Calculated properties

Sr₈PdAu₂ (space group C2/m), 197Au nuclear gamma resonance (NGR) spectrum / r2SCAN / quadrupole splitting ΔEQ of Au -1.26 mm/s / EFG Vzz (Au) -11.6 ×10²¹ V/m² / EFG asymmetry (Au) 0.34
Ca₅Pd₂Au (space group I4/mcm), 197Au nuclear gamma resonance (NGR) spectrum / r2SCAN / quadrupole splitting ΔEQ of Au -1.45 mm/s / EFG Vzz (Au) -13.7 ×10²¹ V/m² / EFG asymmetry (Au) 0.00
MgAgAu₂Zn₂ (space group P-3m1), 197Au nuclear gamma resonance (NGR) spectrum / r2SCAN / quadrupole splitting ΔEQ of Au 1.02 mm/s / EFG Vzz (Au) 9.60 ×10²¹ V/m² / EFG asymmetry (Au) 0.00
Ba₂AuIn₂ (space group C2/m), 197Au nuclear gamma resonance (NGR) spectrum / r2SCAN / quadrupole splitting ΔEQ of Au 2.36 mm/s / EFG Vzz (Au) 19.6 ×10²¹ V/m² / EFG asymmetry (Au) 0.93
Ti₂IrZn₂ (space group Cmmm), 193Ir nuclear gamma resonance (NGR) spectrum / r2SCAN / quadrupole splitting ΔEQ of Ir -0.50 mm/s / EFG Vzz (Ir) -3.13 ×10²¹ V/m² / EFG asymmetry (Ir) 0.42
Pd₂AuSi₄ (space group R-3m), 197Au nuclear gamma resonance (NGR) spectrum / r2SCAN / quadrupole splitting ΔEQ of Au -1.58 mm/s / EFG Vzz (Au) -14.9 ×10²¹ V/m² / EFG asymmetry (Au) 0.00
CaIr₄In₂Ge₄ (space group I-42m), 193Ir nuclear gamma resonance (NGR) spectrum / r2SCAN / quadrupole splitting ΔEQ of Ir -2.50 mm/s / EFG Vzz (Ir) -15.8 ×10²¹ V/m² / EFG asymmetry (Ir) 0.39
Y2IrAu3Ga4 (space group P-4m2), 193Ir Mössbauer spectrum / r2SCAN / quadrupole splitting ΔEQ of Ir -1.81 mm/s / EFG Vzz (Ir) -11.8 ×10²¹ V/m² / EFG asymmetry (Ir) 0.00
NbNiAuAl (space group P4mm), 197Au nuclear gamma resonance (NGR) spectrum / r2SCAN / quadrupole splitting ΔEQ of Au -0.73 mm/s / EFG Vzz (Au) -6.91 ×10²¹ V/m² / EFG asymmetry (Au) 0.00
Y₃Au₂Sn₄ (space group C2/m), 197Au nuclear gamma resonance (NGR) spectrum / r2SCAN / quadrupole splitting ΔEQ of Au 1.93 mm/s / EFG Vzz (Au) 17.9 ×10²¹ V/m² / EFG asymmetry (Au) 0.31
Ni₁₄IrGe (space group Amm2), 193Ir nuclear gamma resonance (NGR) spectrum / r2SCAN / quadrupole splitting ΔEQ of Ir -1.19 mm/s / EFG Vzz (Ir) -7.72 ×10²¹ V/m² / EFG asymmetry (Ir) 0.03
Y5RuAu2 (space group Pbam), 197Au Mössbauer spectrum / r2SCAN / quadrupole splitting ΔEQ of Au -2.73 mm/s / EFG Vzz (Au) -24.9 ×10²¹ V/m² / EFG asymmetry (Au) 0.45
AuHfN (space group Pmmn), 197Au nuclear gamma resonance (NGR) spectrum / r2SCAN / quadrupole splitting ΔEQ of Au 4.00 mm/s / EFG Vzz (Au) 37.6 ×10²¹ V/m² / EFG asymmetry (Au) 0.16
RhIrPd₂ (space group R3m), 193Ir nuclear gamma resonance (NGR) spectrum / r2SCAN / quadrupole splitting ΔEQ of Ir 1.07 mm/s / EFG Vzz (Ir) 6.93 ×10²¹ V/m² / EFG asymmetry (Ir) 0.00
Sr₂AuGa₃Al₄ (space group P-4m2), 197Au nuclear gamma resonance (NGR) spectrum / r2SCAN / quadrupole splitting ΔEQ of Au -2.03 mm/s / EFG Vzz (Au) -19.1 ×10²¹ V/m² / EFG asymmetry (Au) 0.00
VRuAu (space group P4/nmm), 197Au Mössbauer spectrum / r2SCAN / quadrupole splitting ΔEQ of Au -0.03 mm/s / EFG Vzz (Au) -0.25 ×10²¹ V/m² / EFG asymmetry (Au) 0.00
Rb₃Rh₂IrSe₆ (space group C2/m), 193Ir nuclear gamma resonance (NGR) spectrum / r2SCAN / quadrupole splitting ΔEQ of Ir 1.08 mm/s / EFG Vzz (Ir) 7.03 ×10²¹ V/m² / EFG asymmetry (Ir) 0.00
PtCuAu (space group I4mm), 197Au nuclear gamma resonance (NGR) spectrum / r2SCAN / quadrupole splitting ΔEQ of Au 0.08 mm/s / EFG Vzz (Au) 0.73 ×10²¹ V/m² / EFG asymmetry (Au) 0.00
TiPd₆Au₂ (space group Fmmm), 197Au nuclear gamma resonance (NGR) spectrum / r2SCAN / quadrupole splitting ΔEQ of Au -0.98 mm/s / EFG Vzz (Au) -9.27 ×10²¹ V/m² / EFG asymmetry (Au) 0.02
FrCeAuSe₃ (space group Cmcm), 197Au nuclear gamma resonance (NGR) spectrum / r²SCAN+rVV10 / quadrupole splitting ΔEQ of Au -0.98 mm/s / EFG Vzz (Au) -9.23 ×10²¹ V/m² / EFG asymmetry (Au) 0.01
Ba₈Ag₅Au (space group I-4), 197Au nuclear gamma resonance (NGR) spectrum / r2SCAN / quadrupole splitting ΔEQ of Au -2.44 mm/s / EFG Vzz (Au) -23.0 ×10²¹ V/m² / EFG asymmetry (Au) 0.00
Ca₅Au₂Ga (space group I4/mcm), 197Au nuclear gamma resonance (NGR) spectrum / r2SCAN / quadrupole splitting ΔEQ of Au -1.65 mm/s / EFG Vzz (Au) -15.5 ×10²¹ V/m² / EFG asymmetry (Au) 0.06
BaSr₃Ir (space group P2₁), 193Ir nuclear gamma resonance (NGR) spectrum / r²SCAN+rVV10 / quadrupole splitting ΔEQ of Ir 1.44 mm/s / EFG Vzz (Ir) 8.67 ×10²¹ V/m² / EFG asymmetry (Ir) 0.67
CoIrSi (space group Pnma), 193Ir nuclear gamma resonance (NGR) spectrum / r2SCAN / quadrupole splitting ΔEQ of Ir 1.32 mm/s / EFG Vzz (Ir) 8.28 ×10²¹ V/m² / EFG asymmetry (Ir) 0.44
SrIrIn₆ (space group Pmma), 193Ir nuclear gamma resonance (NGR) spectrum / r2SCAN / quadrupole splitting ΔEQ of Ir -0.86 mm/s / EFG Vzz (Ir) -5.19 ×10²¹ V/m² / EFG asymmetry (Ir) 0.69
Mg₂TiIr₂ (space group Cmmm), 193Ir nuclear gamma resonance (NGR) spectrum / r2SCAN / quadrupole splitting ΔEQ of Ir 0.51 mm/s / EFG Vzz (Ir) 3.30 ×10²¹ V/m² / EFG asymmetry (Ir) 0.16
LaNiIrGa2 (space group P4/nmm), 193Ir Mössbauer spectrum / r2SCAN / quadrupole splitting ΔEQ of Ir 4.31 mm/s / EFG Vzz (Ir) 27.9 ×10²¹ V/m² / EFG asymmetry (Ir) 0.00
KCoIrCl₆ (space group C2), 193Ir nuclear gamma resonance (NGR) spectrum / r²SCAN+rVV10 / quadrupole splitting ΔEQ of Ir 0.31 mm/s / EFG Vzz (Ir) 2.03 ×10²¹ V/m² / EFG asymmetry (Ir) 0.15
CsRhIrSb₂ (space group I-4m2), 193Ir nuclear gamma resonance (NGR) spectrum / r²SCAN+rVV10 / quadrupole splitting ΔEQ of Ir 1.65 mm/s / EFG Vzz (Ir) 10.7 ×10²¹ V/m² / EFG asymmetry (Ir) 0.00
PdAuSb (space group I4mm), 197Au nuclear gamma resonance (NGR) spectrum / r2SCAN / quadrupole splitting ΔEQ of Au -1.39 mm/s / EFG Vzz (Au) -13.1 ×10²¹ V/m² / EFG asymmetry (Au) 0.00
Y₂Pd₃Au₃ (space group R32), 197Au nuclear gamma resonance (NGR) spectrum / r2SCAN / quadrupole splitting ΔEQ of Au -2.73 mm/s / EFG Vzz (Au) -25.3 ×10²¹ V/m² / EFG asymmetry (Au) 0.34
Ag₅AuIn₂ (space group Pbam), 197Au nuclear gamma resonance (NGR) spectrum / r2SCAN / quadrupole splitting ΔEQ of Au -0.80 mm/s / EFG Vzz (Au) -6.97 ×10²¹ V/m² / EFG asymmetry (Au) 0.72